BiMg2GaO6 (space group R3, No. 146) | r²SCAN | bulk modulus K 164 GPa
MnAg3 (space group Imma, No. 74) | r²SCAN | bulk modulus K 100 GPa
NaRuO3 (space group Cmcm, No. 63) | r²SCAN | bulk modulus K 99 GPa
Ti3VSi4 (space group Pm, No. 6) | r²SCAN | bulk modulus K 162 GPa
γ-LiBO2 | r²SCAN | bulk modulus K 172 GPa
Ti2NbRe (space group Fm-3m, No. 225) | r²SCAN | bulk modulus K 153 GPa
Zr2N (space group I41/amd, No. 141) | PBEsol | bulk modulus K 171 GPa
AgScHfO4 (space group Pnma, No. 62) | r²SCAN | bulk modulus K 146 GPa
FeInSn2O6 (space group R3, No. 146) | r²SCAN | bulk modulus K 152 GPa
ErFe2Ge2C (space group P4/mmm, No. 123) | r²SCAN | bulk modulus K 133 GPa
BaTi6O13 (space group P-1) | r²SCAN | bulk modulus K 137 GPa
MgMnGe (space group Pnma, No. 62) | r²SCAN | bulk modulus K 69 GPa
V2MnFe6Al3 (space group Immm, No. 71) | r²SCAN | bulk modulus K 225 GPa
SmN (space group P63mc) | r²SCAN | bulk modulus K 124 GPa
Ca2BN2Cl (space group R-3m, No. 166) | r²SCAN | bulk modulus K 61 GPa
AgInS2 (space group R3m, No. 160) | r²SCAN | bulk modulus K 70 GPa [lab value: AgInS2 (chalcopyrite, I-42d): bulk modulus = 54.1 GPa]
La3YNi2Ti2O12 (space group P-1) | r²SCAN | bulk modulus K 170 GPa
Tm3Ag3Sb4 (space group I-43d, No. 220) | r2SCAN+rVV10 | bulk modulus K 82 GPa
HfTi3N5 (space group C2/m) | r²SCAN | bulk modulus K 254 GPa
CoFe2S3 (space group Imm2, No. 44) | r²SCAN | bulk modulus K 68 GPa
HgCd2ZnSe4 (space group Pmn21) | r2SCAN+rVV10 | bulk modulus K 57 GPa
TmRhZrRuTe2 (space group R3m, No. 160) | r2SCAN+rVV10 | bulk modulus K 134 GPa
Co3ScO6 (space group C2/m, No. 12) | r²SCAN | bulk modulus K 177 GPa
Ag2Zn2Se3 (space group I-4m2, No. 119) | r2SCAN+rVV10 | bulk modulus K 68 GPa